compound & case & theory & remark & Ru 3d5/2 XPS peak position on a Fermi-referenced binding-energy scale calibrated with one measured line [eV] & ΔE$_B$(Ru 3d5/2) relative to the substrate line [eV] \\
\hline
clean (0001) surface of ruthenium & surface Ru atom (bonded to 9 Ru, and to O of the adsorbate; 0.1 Å above the adsorbate-free surface's top heavy atom; one of 3 alike) beside the adsorbed product of the step OMe* → O* + CH3* (earlier: OMe is adsorbed alone), coverage 0.99 per nm² & RPBE ΔSCF on r2SCAN+rVV10 geometries & the product may have lower forms & 279.96 & -0.03 \\